With r²SCAN, we obtain for As substituting for Si at the Σ3 (111)[1-10] symmetric tilt grain boundary in diamond-cubic Si (most stable site, charge 0, one solute atom per 1.16 nm²) (remark: a carrier is delocalized, so it depends on the cell's size) a solute-to-nearest-Si distance for the As solute of 2.43 Å, a Bader charge of the As solute of -1.12 e and a Voronoi atomic volume of segregated As of 21.4 Å^3.